Computed values

W2Si (No. 140); SevenNet-l3i5 (machine-learned potential); volume 15 Å³/atom
Cs3PS3 (No. 160), +0.75% [1-100] uniaxial strain; MACE-MPA-0 (machine-learned potential); volume 36 Å³/atom